Simulation summary

r2SCAN on HSE06 geometries gives B$_{Si}$–Ti$_{Si}$ in β-silicon nitride (P6$_{3}$/m) (charge 0, spin 1/2, about Cs symmetry, nucleus: Ti with 4 N at 1.86 to 1.96 Å, part of the defect, 1.96 Å from the atom with the most spin) a Voronoi atomic spin population ρ of -0.016 electrons.
PBEsol on HSE06 geometries predicts that Ga$_{Sn}$–Ga$_{Sn}$ in rutile stannic oxide (charge -1, spin 1/2, about Cs symmetry, nucleus: Sn with 6 O at 2.06 to 2.09 Å, 4.76 Å from the atom with the most spin, mean of 2 alike) has a Voronoi atomic spin population ρ of 0.000 electrons.
DD-PBE0 on HSE06 geometries gives As$_{Ga}$–Ga$_{As}$ in ZB gallium(III) arsenide (charge +1, spin 1/2, about Cs symmetry, nucleus: Ga with 3 Ga at 2.39 to 2.49 Å and 1 As at 2.52 Å, part of the defect and with the most spin) (remark: probably depends on the cell's size; sensitive to the k-mesh) a Voronoi atomic spin population ρ of 0.199 electrons.
r2SCAN on HSE06 geometries predicts that Os$_{Ti}$ in rutile titania (P4$_{2}$/mnm) (charge +1, spin 3/2, about D2h symmetry, nucleus: O with 3 Ti at 1.89 to 2.01 Å, 4.61 Å from the atom with the most spin, mean of 4 alike) has a Voronoi atomic spin population ρ of 0.002 electrons.
DD-PBE0 on HSE06 geometries predicts that Bi$_{Si}$ in c-silicon (charge 0, spin 1/2, about Td symmetry, nucleus: Bi with 4 Si at 2.63 Å, part of the defect, 2.63 Å from the atom with the most spin) (remark: the cell is far too small for this state) has a Voronoi atomic spin population ρ of 0.011 electrons.
r2SCAN on HSE06 geometries predicts that Ni$_{Si}$ in beta-silicon carbide (3C polytype, charge +1, spin 1/2, about C3v symmetry, nucleus: C with 4 Si at 1.89 Å, 4.78 Å from the atom with the most spin, mean of 3 alike) has a Voronoi atomic spin population ρ of 0.011 electrons.
hybrid DFT (HSE06) predicts that Sn on Si's site next to Sn on Si's site in α-quartz SiO2 (P3221) (charge -1, spin 1/2, about C1 symmetry, nucleus: Si with 4 O at 1.59 to 1.62 Å, 4.89 Å from the atom with the most spin) (remark: a lower, rearranged state exists) has a Voronoi atomic spin population ρ of 0.005 electrons, an atomic s spin population ρ$_{s}$ (PAW sphere) of 0.002 electrons, an integrated p spin density inside the atomic PAW sphere of 0.003 electrons and an atomic d spin population ρ$_{d}$ (PAW sphere) of 0.001 electrons.
hybrid DFT (HSE06) gives Bi on Ge's site next to a vacancy of Ge in diamond-cubic Ge (Fd-3m) (at the measured lattice, charge 0, spin 1/2, about Cs symmetry, nucleus: Bi with 3 Ge at 2.76 to 2.77 Å, part of the defect, 3.28 Å from the atom with the most spin) (remark: probably depends on the cell's size; sensitive to the k-mesh) a Voronoi atomic spin population ρ of -0.002 electrons, an integrated p spin density inside the atomic PAW sphere of -0.013 electrons and an atomic d spin population ρ$_{d}$ (PAW sphere) of 0.006 electrons.
hybrid DFT (HSE06) gives Hf$_{Al}$–Zr$_{Al}$ in wurtzite aluminum nitride (charge 0, spin 1, about Cs symmetry, nucleus: Zr with 5 N at 2.09 to 2.79 Å, part of the defect and with the most spin) (remark: the ground state is unsure) a Voronoi atomic spin population ρ of 0.758 electrons, an atomic s spin population ρ$_{s}$ (PAW sphere) of 0.049 electrons, an integrated p spin density inside the atomic PAW sphere of 0.003 electrons, an atomic d spin population ρ$_{d}$ (PAW sphere) of 0.466 electrons and a N$_{f}$↑ − N$_{f}$↓ in the atom's PAW sphere of 0.003 electrons.
hybrid DFT (HSE06) predicts that Mg$_{Hf}$–Y$_{Hf}$ in HZO (HfZrO$_{4}$) (Pc) (polar orthorhombic phase, Hf and Zr in alternate (001) planes, charge 0, spin 1/2, about C1 symmetry, nucleus: Hf with 8 O at 2.04 to 2.63 Å, 2.63 Å from the atom with the most spin) (remark: a lower, rearranged state exists) has a Voronoi atomic spin population ρ of -0.009 electrons, an integrated p spin density inside the atomic PAW sphere of -0.001 electrons and an atomic d spin population ρ$_{d}$ (PAW sphere) of -0.008 electrons.
PBEsol on HSE06 geometries gives F$_{O}$–Y$_{Hf}$ in hafnia (HfO$_{2}$) (Pca2$_{1}$) (charge -1, spin 1/2, on the O site with 3 Hf at a mean 2.10 Å, about C1 symmetry, nucleus: Hf with 7 O at 2.06 to 2.22 Å, 3.38 Å from the atom with the most spin) (remark: this charge is never the stable one; the electron may be partly the host's own) a Voronoi atomic spin population ρ of 0.025 electrons.
hybrid DFT (HSE06) predicts that Te$_{O}$ in monoclinic zirconium dioxide (charge -1, spin 1/2, on the O site with 3 Zr at a mean 2.09 Å, about C1 symmetry, nucleus: Te with 4 Zr at 2.60 to 2.93 Å and 5 O at 2.71 to 2.99 Å, part of the defect, 2.6 Å from the atom with the most spin) has a Voronoi atomic spin population ρ of 0.009 electrons, an atomic s spin population ρ$_{s}$ (PAW sphere) of -0.001 electrons, an integrated p spin density inside the atomic PAW sphere of -0.007 electrons and an atomic d spin population ρ$_{d}$ (PAW sphere) of 0.007 electrons.
r2SCAN on HSE06 geometries gives Ir$_{Ge}$ in rutile germania (charge 0, spin 1/2, about D2h symmetry, nucleus: Ir with 6 O at 1.94 to 1.97 Å, part of the defect and with the most spin) a Voronoi atomic spin population ρ of 0.642 electrons.
hybrid DFT (HSE06) gives Cu$_{La}$ in A-type lanthana (charge +1, spin 1/2, about C1 symmetry, nucleus: La with 7 O at 2.34 to 2.82 Å, 2.73 Å from the atom with the most spin) (remark: a lower, rearranged state exists) a Voronoi atomic spin population ρ of -0.005 electrons, an integrated p spin density inside the atomic PAW sphere of -0.001 electrons, an atomic d spin population ρ$_{d}$ (PAW sphere) of -0.002 electrons and a N$_{f}$↑ − N$_{f}$↓ in the atom's PAW sphere of -0.001 electrons.
hybrid DFT (HSE06) predicts that Mg on In's site next to a vacancy of P in zinc-blende InP (F-43m) (charge +1, spin 1/2, about C3v symmetry, nucleus: P with 4 In at 2.55 to 2.56 Å, 6.31 Å from the atom with the most spin, mean of 6 alike) (remark: this charge is never the stable one) has a Voronoi atomic spin population ρ of 0.004 electrons, an atomic s spin population ρ$_{s}$ (PAW sphere) of 0.001 electrons and an integrated p spin density inside the atomic PAW sphere of 0.002 electrons.
r2SCAN on HSE06 geometries gives B$_{C}$–Si$_{C}$ in cubic diamond (carbon) (charge 0, spin 1/2, about C3v symmetry, nucleus: C with 4 C at 1.53 to 1.54 Å, 3.71 Å from the atom with the most spin, mean of 3 alike) a Voronoi atomic spin population ρ of 0.013 electrons.
r2SCAN on HSE06 geometries gives Hf on Ga's site in zinc-blende GaP (F-43m) (charge -1, spin 1, about C3v symmetry, nucleus: Ga with 4 P at 2.34 to 2.37 Å, 3.91 Å from the atom with the most spin, mean of 3 alike) a Voronoi atomic spin population ρ of 0.024 electrons.
DD-PBE0 on HSE06 geometries predicts that Cl on O's site in cubic Y2O3 (Ia-3) (charge 0, spin 1/2, about C1 symmetry, nucleus: Y with 6 O at 2.27 to 2.34 Å, 3.62 Å from the atom with the most spin) has a Voronoi atomic spin population ρ of 0.107 electrons.
PBEsol on HSE06 geometries predicts that F$_{O}$–La$_{Hf}$ in zircon-type hafnium orthosilicate (charge -1, spin 1/2, about Cs symmetry, nucleus: Si with 3 O at 1.64 to 1.65 Å and 1 F at 1.85 Å, with the most spin) (remark: this charge is never the stable one) has a Voronoi atomic spin population ρ of 0.372 electrons.